Calculated properties

formula & system & functional & remark & result \\
\hline
bare Si(100)-p(2×2) surface with asymmetric dimers & one impact of a neutral 25 eV N atom, θ = 0° from the surface normal, impact parameter b = 1.79 Å (Si, top layer) and 0.84 Å (Si, depth 1.4 Å), T_slab = 0 K, depth = 0 at the topmost host atom, negative above & r2SCAN molecular dynamics & one trajectory, not a mean & kinetic energy carried by the projectile 20.1 fs into the trajectory 15.90 eV; kinetic energy carried by the projectile 20.7 fs into the trajectory 14.70 eV; kinetic energy carried by the projectile 37.9 fs into the trajectory 12.88 eV; kinetic energy carried by the projectile 80 fs into the trajectory 1.93 eV; kinetic energy carried by the projectile 183.1 fs into the trajectory 0.33 eV; kinetic energy carried by the projectile 318.1 fs into the trajectory 0.18 eV \\
initially bare TiN(100), after 5.6 exchanges per nm² of N for O & one impact of a neutral 25 eV Ar atom, normal incidence, aimed 0.1 Å from the highest Ti atom, along a line passing 0.10 Å from Ti 0.2 Å below the top and 1.94 Å from N at the top, slab at 0 K, depths measured down from the host's highest atom, negative above it & r2SCAN molecular dynamics & one trajectory, not a mean & kinetic energy carried by the projectile 44.9 fs into the trajectory 2.12 eV; kinetic energy carried by the projectile 63.5 fs into the trajectory 2.91 eV; kinetic energy carried by the projectile 81.6 fs into the trajectory 3.08 eV; kinetic energy carried by the projectile 98.6 fs into the trajectory 3.10 eV; kinetic energy carried by the projectile 114.1 fs into the trajectory 3.08 eV; kinetic energy carried by the projectile 130.9 fs into the trajectory 3.06 eV \\
rearranged form of bare β-Si3N4(0001) & one impact of a neutral 50 eV Ar atom, incident at 75° from the normal, on a line that passes 1.55 Å from N 0.5 Å below the top and 1.64 Å from Si 0.9 Å below the top, slab at 0 K, depths below the host's highest atom, negative above it & r2SCAN molecular dynamics & one trajectory, not a mean & kinetic energy carried by the projectile 0.8 fs into the trajectory 50.01 eV; kinetic energy carried by the projectile 5 fs into the trajectory 50.00 eV; kinetic energy carried by the projectile 9.2 fs into the trajectory 50.01 eV; kinetic energy carried by the projectile 13.4 fs into the trajectory 50.04 eV; kinetic energy carried by the projectile 17.6 fs into the trajectory 50.05 eV; kinetic energy carried by the projectile 21.7 fs into the trajectory 50.04 eV \\
pristine (-111) facet of m-HfO2 & one impact of a neutral 50 eV Ne atom, incident at 90° to the surface plane, undeflected path 0.80 Å from O and 1.59 Å from Hf, respectively 1.2 and 1.2 Å beneath the highest host atom, depth positive below that atom, target temperature 0 K & r2SCAN molecular dynamics & one trajectory, not a mean & kinetic energy carried by the projectile 0.6 fs into the trajectory 50.02 eV; kinetic energy carried by the projectile 3.6 fs into the trajectory 50.01 eV; kinetic energy carried by the projectile 6.5 fs into the trajectory 49.80 eV; kinetic energy carried by the projectile 9.5 fs into the trajectory 47.86 eV; kinetic energy carried by the projectile 12.7 fs into the trajectory 36.14 eV; kinetic energy carried by the projectile 14.1 fs into the trajectory 27.40 eV \\
bare Ru(0001) & one impact of a neutral 15 eV Ar atom, incident along the normal, on a line that passes 0.77 Å from Ru at the top and 1.30 Å from Ru 2.0 Å below the top, slab at 0 K, depths below the host's highest atom, negative above it & r2SCAN molecular dynamics & one trajectory, not a mean & kinetic energy carried by the projectile 1.3 fs into the trajectory 15.03 eV; kinetic energy carried by the projectile 8.9 fs into the trajectory 14.98 eV; kinetic energy carried by the projectile 16.6 fs into the trajectory 14.81 eV; kinetic energy carried by the projectile 24.3 fs into the trajectory 13.70 eV; kinetic energy carried by the projectile 35.2 fs into the trajectory 3.50 eV; kinetic energy carried by the projectile 52.2 fs into the trajectory 4.96 eV \\
bare W(110) surface & one impact of a neutral 50 eV Ar atom, θ_i = 55° from the normal, impact parameters b_1 = 1.26 Å and b_2 = 1.01 Å (both top-layer W), T_s = 0 K, depth = 0 at the topmost host atom, negative above & r2SCAN molecular dynamics & one trajectory, not a mean & kinetic energy carried by the projectile 74.8 fs into the trajectory 38.85 eV \\